Li2Au [Pnma] by DFT-r2SCAN => hyperbolic spectral bandwidth Δ(ħω) 0.00 eV, mean imaginary part of the interband dielectric function from 800 to 2500 nm 33
La8Cu3O16 [P1] by DFT-r2SCAN => mean atoms-in-molecules (AIM) charge on La 2.12 e, mean atoms-in-molecules (AIM) charge on Cu 1.23 e, mean atoms-in-molecules (AIM) charge on O -1.29 e
Sm2InGe2 [P4/mbm] by DFT-r2SCAN => Ge NQCC (absolute value) 53.2 MHz, maximum germanium nuclear quadrupole resonance (NQR) frequency 8.86 MHz
Rb2ZrI4Br2 [I4/mmm] by r2SCAN+rVV10 => energy separation between the two highest valence bands 0.15 eV
SbAs [C2/m] by r2SCAN+rVV10 => As NQCC (absolute value) 67.9 MHz, maximum arsenic nuclear quadrupole resonance (NQR) frequency 35.4 MHz
C16H20Br4CdN6O8 [P-1] by r2SCAN+rVV10 => incompressibility 22 GPa
Zn4AsNBr2 [I-4] by DFT-r2SCAN => mean atoms-in-molecules (AIM) charge on Zn 0.87 e, mean atoms-in-molecules (AIM) charge on As -0.74 e, mean atoms-in-molecules (AIM) charge on N -1.48 e, mean atoms-in-molecules (AIM) charge on Br -0.62 e
C12H15N2O4Re [P-1] by r2SCAN+rVV10 => V/N 9.6 Å³ per atom
Mg6InSn5 [Immm] by DFT-r2SCAN => unscreened Drude plasma energy 8.21 eV, lowest unscreened intraband plasma energy over electric-field directions 7.00 eV, first (lowest) plasmon energy 12.60 eV, plasmonic figure of merit −ε′/ε″ at 633 nm 0.23, solar-weighted absorptance of an optically thick sample 18 %, visible light transmittance of a 10 nm film 16 %
AgCO3 [C2/c] by DFT-HSE06 => computed E_gap 1.82 eV
Fr2KInCl6 [Fm-3m] by r2SCAN+rVV10 => K 3p orbital occupancy per atom 6.0, occupied K 3p band center relative to the valence band maximum -10.95 eV, In 5s orbital occupancy per atom 0.8, occupied In 5s band center relative to the valence band maximum -5.87 eV, In 5p orbital occupancy per atom 1.4, Cl 3p orbital occupancy per atom 5.6
V2O3F3 [P1] by r2SCAN+U shifted to the HSE06 gap => direct optical absorption onset E_onset at 1 μm⁻¹ 3.02 eV, computed absorption edge offset above Eg 0.05 eV, direct optical absorption onset E_onset at 10 μm⁻¹ 3.16 eV, direct contribution to the absorption coefficient at 589 nm 0.00 per μm, ideal solar cell efficiency for a 0.5 μm thick absorber with direct absorption only 4.3 %
K4OsO4 [I4/m] by r2SCAN shifted to the HSE06 gap => refractive index perpendicular to the c axis at 589 nm 2.02, refractive index along the c axis at 589 nm 1.82
Ba2CdBiSb [Cmc21] by r2SCAN+rVV10 => minimum cadmium–antimony bond distance d_min 2.92 Å, minimum cadmium–bismuth bond distance d_min 3.12 Å, minimum barium–antimony bond distance d_min 3.39 Å
HoNi4As2 [P42/mnm] by DFT-r2SCAN => ΔHf -0.66 eV per atom
ScBC [P63/mmc] by DFT-r2SCAN => Sc 3d PDOS at EF (states/eV/Sc atom) 0.24, B 2p PDOS at EF (states/eV/B atom) 0.048, C 2p PDOS at EF (states/eV/C atom) 0.041